First-principles data

| Crystal | Symmetry | System | Theory | Remark | Result |
|---|---|---|---|---|---|
| ScCo2ZnGe2(11-20) surface | P-3m1 | slab thickness = 7.9 Å | r2SCAN-L | - | vacuum work function 4.43 eV |
| Hf6BGe2 | P31m | W incorporated on the Hf sublattice (14-fold site), 1/18 substitution | HSE06 hybrid DFT | - | energy of substitution 0.44 eV |
| Au2AgCuIn | R3m | (11-20) surface, 4.5 Å film | PET-MAD-S 1.6 (machine-learned potential) | - | surface energy γ 0.85 J m⁻² |
| GaAl2P3 | P3m1 | neutral antisite Al on the P sublattice (site 2 of 6), 48-atom supercell | r2SCAN meta-GGA | doubtful | net spin magnetization integrated over the cell 0.222 μ_B; largest on-site spin moment 0.032 μ_B |
| Mg2Cd2Se3Te | R3m | - | r2SCAN+D3(BJ)-ATM | - | mh* (harmonic average over directions) 0.364 m_0 |
| Cd7Se5Te2 | R3m | - | r2SCAN meta-GGA | - | lattice parameter along the a axis 4.424 Å; lattice constant c 75.81 Å |
| K2InGaTe4 | I-4 | - | DFT-LDA | doubtful: it relaxed to a cell whose proportions differ from the given one's by over 8% | heat of formation -0.65 eV per atom |
| PuCoC2(010) surface | Amm2 | slab thickness = 6.7 Å | DFT (PBEsol) | doubtful | net magnetic moment μ 1.23 μ_B/atom |